r²SCAN+rVV10 predicts that the band of the bend of OH bonded to Si and Zn (one mode per cell) at the reacting site before the step Zn-O-H* + Hf(NMe2)4 → Zn-O-Hf(NMe2)3* + HNMe2 (earlier: ZnMe2 binds at O-H and loses Me as CH4, then H2O replaces the grafted group's Me with OH, releasing CH4) on α-cristobalite SiO2(101) with a single-silanol density of 4.9 nm⁻² (computational cell 1.6 nm² in area) (remark: such values missed their lab check in r2SCAN+rVV10) has a harmonic wavenumber of 1010 cm⁻¹ and a harmonic frequency with H replaced by D of 783 cm⁻¹.